DFT results

When CdBr₃ in No. 5 is calculated with r²SCAN (remark: doubtful: it relaxed to a cell whose proportions differ from the given one's by over 8%), the hole effective mass (harmonic mean over directions) is 2.301 m_e. We ran HSE06+BSE on C10H6Ga2F4N4 in C2/m (-1.5% uniaxial strain along [001]) and found that its lowest direct exciton binding energy is 1.425 eV, its photon energy of the first optically allowed exciton resonance is 3.626 eV and its refractive index at 589 nm including excitonic effects is 1.841. When SiO₂ (silicon(IV) oxide) in No. 19 ((010) in-plane biaxial strain of +2%) is calculated with non-SCC DFTB (tight binding), the total energy per atom referenced to zero strain is 1.489 meV/atom and the average in-plane stress (σxx + σyy)/2 (tensile > 0) is 0.883 GPa. We ran HSE06 on MnPt₂Sb in No. 139 and found that its electronic density of states near the Fermi level (within about 0.2 eV) is 0.334 states/eV per atom, its spin polarisation of the electronic states near the Fermi level is -13.25 % and its highest spin moment of any atom is 4.200 μB. When CoRh in No. 62 is calculated with r2SCAN+rVV10, the total magnetic moment per atom is 1.47 Bohr magnetons per atom. When ordered Ga₀.₇₅Al₀.₂₅P₀.₆₂₅Sb₀.₃₇₅ in No. 160 ((11-20) in-plane biaxial strain of +1.6%) is calculated with r²SCAN, the total energy per atom referenced to zero strain is 5.403 meV/atom and the average in-plane stress (σxx + σyy)/2 (tensile > 0) is 2.342 GPa. When Heusler TiFe₂Al is calculated with r2SCAN+SOC, the electronic density of states near the Fermi level (within about 0.2 eV) is 0.778 states/eV per atom, the highest spin moment of any atom is 0.755 μB and the maximum absolute m_orb over all atomic sites is 0.037 μB. When TiMo4Al in C2/m is calculated with PBEsol, the average volume per atom is 15.3 Å³ per atom. When MgGeN₂ (magnesium germanium nitride) in No. 166 is calculated with PET-OMat-S+D3(BJ) (machine-learned potential), the average volume per atom is 9.4 Å³ per atom. When ordered Sn₀.₄Ge₀.₃Si₀.₃ in No. 44 ((001) in-plane biaxial strain of -1.5%) is calculated with r²SCAN, the longest center-to-vertex distance in the Si coordination polyhedron is 2.578 Å and the strain perpendicular to the (001) plane is 1.215 %. We ran PBEsol on ordered Rb₁.₅KLi₀.₅P in No. 166 and found that its B0 is 16 GPa. We ran LDA on IrSb3Se3S5 in Cm and found that its electronic density of states near the Fermi level (within about 0.4 eV) is 0.407 states/eV per atom.